According to Boltzmann transport at a constant relaxation time (r2SCAN's bands fitted to HSE06's, with spin-orbit coupling), tetragonal Mg1 P2 Sn1 (space group I-42d) (temperature: 300, bands: hse06, doping: 18) has a constant-τ Seebeck coefficient α (p-type, carrier concentration 10¹⁸/cm³, 300 K) of 494 μV/K, a m_c* (holes, p = 10¹⁸ cm⁻³, T = 300 K) of 0.61 m_e, a p-type Fermi surface complexity factor N_v*K* (10¹⁸ cm⁻³, 300 K) of 2.1, a power factor S²σ at optimal hole doping at 300 K for a relaxation time of 10 fs of 14.4 μW/(cm K²), a maximum p-type power factor along the best axis at 300 K (τ = 10 fs) of 15.0 μW/(cm K²) and a ratio of the maximum p-type power factor along the best axis to the worst-axis power factor at the same carrier concentration and 300 K of 1.1.